r²SCAN gives tetragonal Ba₂NaOs₆Sc₂Si₆ (I4/mmm) a volume of 21.3 Å³/atom.